Simulation summary

## Na3NdSc2Te6 (C2/m), interstitial H, in the growth that favours it most
r2SCAN+rVV10 with HSE06 band edges results
remark: further charges may be stable
defect formation enthalpy with the Fermi energy at midgap: 1.72 eV

## ErPO4 (I41/amd), Cl on O's site, in the growth that favours it most
r2SCAN with HSE06 band edges results
defect formation enthalpy with the Fermi energy at midgap: 3.21 eV

## Fe2La2O3S2 (I4/mmm), neutral O-site vacancy (V_O), Wyckoff 2a, (x, y, z) = (0, 0, 0), O-rich chemical potentials
DFT-r2SCAN results
formation energy E_f: 4.2 eV

## platinum tin telluride (PtSnTe) (Pca21), (010) surface plane, Te termination above Pt
DFT-r2SCAN results
surface energy σ: 0.5 J/m2

## BaGe2O5 (Cmce), (001) surface, ending in Ba over 2 O
DFT-r2SCAN results
surface energy σ: 0.4 J/m2

## (112) CuInS4Si surface (I-4), S termination above CuInSi, from the bulk band edges
DFT-HSE06 results
electron affinity χ: 4.0 eV

## bismuth tin telluride (Bi2Sn2Te5) (P-3m1)
r2SCAN+rVV10 results
exfoliation energy: 19.1 meV/Å²
exfoliation energy per atom: 36 meV atom⁻¹
single-layer ionisation potential: 5.08 eV

## diamond-cubic germanium, As–F defect pair (As_Ge–F_i)
DFT-r2SCAN results
association energy ((As_Ge–F_i)^0 formed from As_Ge^+ + F_i^-, positive means attraction): 0.45 eV

## calcium copper iridium oxide (Ca3CuIrO6) (C2/c), (110) surface plane, O termination above Ca, from the bulk band edges
DFT-HSE06 results
VBM depth below vacuum: 4.5 eV

## CrSbSe3 (Pnma), (101) surface, ending in Sb over half a plane of Se and Se, from the bulk band edges
DFT-HSE06 results
VBM depth below vacuum: 4.4 eV

## (0001) tungsten(IV) selenide surface (P-6m2), Se termination above W, Se, Se, W, Se and Se, from the bulk band edges
r2SCAN+rVV10 results
electron affinity χ: 3.9 eV
measured: WSe2 (P63/mmc): electron affinity = 4 eV (n-type)

## monoclinic hafnium dioxide, N–Y defect pair (N_O–Y_Hf)
DFT-HSE06 results
defect magnetic moment μ in the q = +4 state: 0 μ_B
defect magnetic moment μ in the q = +3 state: 1 μ_B
defect magnetic moment μ in the q = -2 state: 0 μ_B

## ordered Ba0.5Sr0.5CuSeF (P4mm), La atom occupying a Sr lattice site (La_Sr), in the growth regime where the defect forms most readily
r2SCAN with HSE06 band edges results
remark: further charges may be stable
formation energy (charge +1, Fermi level at VBM): -0.28 eV

## copper gold fluoride (CuAuF5) (P-1), (011) surface plane, F termination above F and CuAuF, from the bulk band edges
DFT-r2SCAN results
VBM depth below vacuum: 7.8 eV

## (11-20) ordered Mg0.2Zn0.8O surface (P3m1), MgZn4O5 termination above MgZn4O5, from the bulk band edges
DFT-r2SCAN results
VBM depth below vacuum: 5.9 eV

## aluminium arsenide, interstitial S (S_i) diffusion, zinc-blende, charge state -2
DFT-r2SCAN results
migration energy Em for 3D transport: 1.48 eV